{"formula": "Hf₃Se₃S₂Te", "sg": "P1, No. 1", "xc": "r2SCAN+rVV10", "lowest optical phonon at the zone centre (negative if imaginary) [cm⁻¹]": 57.29}
{"formula": "YInN2", "sg": "I41/amd", "xc": "DFT (LDA)", "lowest optical phonon at the zone centre (negative if imaginary) [cm⁻¹]": 121.5}